DFT results

formula  space group  theory  remark  formation energy [eV/atom]
Ag1 Au1 Bi1 In1 Sn1  P3m1, No. 156  hybrid DFT (HSE06)  doubtful: it includes the strain energy of another functional's geometry  0.1
Al1 As4 B1 Ga2  R3m, No. 160  hybrid DFT (HSE06)  -  -0.3